DFT results

r2SCAN run on Ru2La3Ca [#191] finished: calculated energy band gap = 0.0 eV
an optimally tuned hybrid run on LiSiBO4 [#82] finished: calculated energy band gap = 10.7 eV